Calculated properties

Compound	Method	Remark	Em of interstitial O along [-111] [eV]	Em of interstitial O along [2-57] [eV]
O diffusion along the Σ13 (431)[-111] symmetric tilt grain boundary in fcc Cu	DFT (PBEsol)	the same calculation in r2SCAN missed its lab check	0.49	0.93